DFT results

A15 Mo₃Al [Pm-3n], Mo diffusion via vacancies, path: the easiest by r2SCAN on a learned potential's paths → migration barrier 1.55 eV